Compound, Symmetry, Case, lab value, Method, Remark, Result
Ruddlesden-Popper phase Sr₃Ti₂O₇, -, "(001) film at +2% biaxial strain, space group Fmm2, the ideal Ruddlesden-Popper cell's axes a ≤ b", -, r²SCAN+rVV10, not checked against measurements; functionals give different space groups, lattice parameter a 3.968 Å; length of lattice vector b 3.968 Å; cell length c 20.032 Å; cell volume per formula unit 157.73 Å3; mean interoctahedral B–X–B bond angle 175.6 degrees
"layer-ordered wurtzite GaN with Sc on 33.3% of cation sites, filling one basal plane after the next adjacent one", -, "stress-free, Ga32Sc16N48 cell", -, r2SCAN, -, lattice parameter a 3.286 Å; c-axis length 5.292 Å
"h-BN-like GaN with 8.33% Y substitution on the cation sublattice, layers constrained to be planar", -, "clamped to the wurtzite phase's (0001) plane at +3% biaxial strain, one quasi-random Ga44Y4N48 cell", -, PBEsol, not checked against measurements, lattice parameter a 3.333 Å; c-axis length 4.798 Å
perovskite SrTiO₃ with 2 substitutional Sc_Ti and 1 V_O in 8 formula units, -, "lowest arrangement found, stress-free, space group Pm, pseudocubic axes a ≤ b ≤ c", -, LDA, not checked against measurements; its symmetry isn't settled, lattice parameter a 3.878 Å; length of lattice vector b 3.898 Å; cell length c 3.914 Å; cell volume per formula unit 59.17 Å3; mean interoctahedral B–X–B bond angle 166.8 degrees; max. cell-angle deviation from 90° 0.1 degrees
tetragonal barium rhodium germanide BaRh₂Ge₂, I4/mmm, -, -, r2SCAN, -, lattice parameter a 4.184 Å; unit cell dimension c 12.222 Å
wurtzite-type Al₀.₆₇Sc₀.₃₃N with calcium substituted on 8.33% and silicon on 8.33% of the cation sites, -, "stress-free, one quasi-random Al24Sc16Si4Ca4N48 cell", -, r2SCAN, not checked against measurements, lattice parameter a 3.308 Å; c-axis length 5.059 Å
"TiO₂:Ca,H (rutile, 1 Ca_Ti + 2 H_i in 8 f.u.)", -, "lowest arrangement found, stress-free, space group Cm, the ideal rutile cell's axes a ≤ b", -, r²SCAN+rVV10, not checked against measurements, lattice parameter a 4.582 Å; length of lattice vector b 4.842 Å; cell length c 3.024 Å; cell volume per formula unit 33.47 Å3; max. cell-angle deviation from 90° 3.8 degrees
rutile modification of TiO₂, -, "(110) film clamped to the lattice of RuO2, space group Cmm2, the ideal rutile cell's axes a ≤ b", -, PBEsol, not checked against measurements, lattice parameter a 4.506 Å; length of lattice vector b 4.506 Å; cell length c 3.094 Å; cell volume per formula unit 31.40 Å3; max. cell-angle deviation from 90° 1.0 degrees
rutile modification of TiO₂, -, "(110) film at 0% biaxial strain, space group P42/mnm, the ideal rutile cell's axes a ≤ b", -, r²SCAN+rVV10, not checked against measurements, lattice parameter a 4.584 Å; length of lattice vector b 4.584 Å; cell length c 2.951 Å; cell volume per formula unit 31.00 Å3
bcc Ta, -, -, "a = 3.296 Å (bcc, 293 K)", PBEsol, -, lattice parameter a 3.281 Å
rhombohedral La₂CCl, R3̄m, -, -, r2SCAN, -, hexagonal lattice constant a 3.866 Å; c_hex 21.966 Å
wurtzite Al₀.₈₃Sc₀.₁₇N containing 12.5 at.% yttrium relative to total cations, -, "stress-free, one quasi-random Al34Sc8Y6N48 cell", -, r2SCAN, not checked against measurements, lattice parameter a 3.282 Å; c-axis length 5.060 Å